We ran RPBE on interfacial diffusion of P along the N-terminated Ir(111)–TiN(111) coincidence boundary (matched at 16:13 surface cells, rotated by 13.9°, TiN strained by 0.8% and 0.8%) (remark: the same calculation in r2SCAN missed its lab check; an idealized interface) and found that its energy barrier for migration along [-101] of the pair formed by P on an Ir site and an Ir vacancy is 2.20 eV, its energy barrier for migration along [1-21] of the pair formed by P on an Ir site and an Ir vacancy is 2.20 eV, its P interstitial(cy) migration barrier along [-101] is 1.37 eV and its P interstitial(cy) migration barrier along [1-21] is 1.37 eV.